Calculated properties

rev-vdW-DF2 predicts that Sr₂CdBi₂ intermetallic (Cmc2₁, #36) (on the lattice of Sr2MgBi2) (remark: doubtful: the gap is so narrow that the bands may be crossed or inverted) has a calculated bandgap energy of 0.1 eV.